{"formula": "titanium(III) nitride", "sg": "No. 225", "case": "Fe dissolved, element-rich limits at μ_i = μ_i(pure element) or where a vacancy formation energy reaches zero, other compounds neglected", "xc": "RPBE on r2SCAN geometries", "remark": "not checked against measurements", "equilibrium activation energy of diffusion as an interstitial, from its most stable site (Ti-rich) [eV]": 4.35, "equilibrium activation energy of diffusion as an interstitial, from its most stable site (N-rich) [eV]": 6.11}
{"formula": "tungsten silicide", "sg": "No. 139", "case": "Mg dissolved, element-rich limits at μ_i = μ_i(pure element) or where a vacancy formation energy reaches zero, other compounds neglected", "xc": "optB86b-vdW on r2SCAN geometries", "remark": "not checked against measurements; may not be converged with the cell's size; this route is in doubt", "equilibrium activation energy of diffusion as an interstitial, from its most stable site (W-rich) [eV]": 8.17, "equilibrium activation energy of diffusion as an interstitial, from its most stable site (Si-rich) [eV]": 7.71}
{"formula": "titanium disilicide", "sg": "No. 70", "case": "Mn dissolved, element-rich limits at μ_i = μ_i(pure element) or where a vacancy formation energy reaches zero, other compounds neglected", "xc": "RPBE on r2SCAN geometries", "remark": "not checked against measurements", "equilibrium activation energy of diffusion as an interstitial, from its most stable site (Ti-rich) [eV]": 2.18, "equilibrium activation energy of diffusion as an interstitial, from its most stable site (Si-rich) [eV]": 3.20}
{"formula": "cobalt disilicide", "sg": "No. 225", "case": "Ru dissolved, element-rich limits at μ_i = μ_i(pure element) or where a vacancy formation energy reaches zero, other compounds neglected", "xc": "PBEsol on r2SCAN geometries", "remark": "not checked against measurements", "equilibrium activation energy of diffusion as an interstitial, from its most stable site (Co-rich) [eV]": 2.69, "equilibrium activation energy of diffusion as an interstitial, from its most stable site (Si-rich) [eV]": 2.87}